r2SCAN meta-GGA gives Al$_3$RhS$_6$ (space group R-3, No. 148) (-0.8% uniaxial deformation along [0001]) (remark: without LO-TO splitting) a maximum zone-center phonon frequency (no LO-TO splitting) of 400 1/cm.
DFT (PBEsol) predicts that K$_2$RbP (space group Fm-3m, No. 225) has a lowest optical phonon frequency at Γ (imaginary shown as negative) of 71.24 1/cm and a birefringence (n$_e$ − n$_o$) of 0.000.